[SOGGA] SrLaPt2P2 (P-3m1): average volume per atom = 20.8 Å3/atom
[SevenNet-0 (machine-learned potential)] InAl3O6 (Cm): average volume per atom = 10.9 Å3/atom